Calculated properties

Au (Fm-3m, no. 225), B at a vacancy trap site, B next to 5 Au / RPBE on rescaled r²SCAN geometries (remark: not checked against measurements) / binding energy of interstitial boron to the vacancy excluding ZPE (positive for attraction) 0.12 eV / trapping energy of interstitial boron at the vacancy (positive if trapping is favourable, including r2SCAN zero-point energy) 0.12 eV
clean wurtzite ZnO(10-10), ordered monolayer of the thiol C6H6S (R-SH → RS* + H*, R = phenyl, H* on a surface anion), 2.98 molecules per nm², 1 per cell / BEEF-vdW on rev-vdW-DF2 geometries (remark: not checked against measurements) / average reaction energy per adsorbate (uncoated surface and gas as reference, negative = favourable) -2.03 eV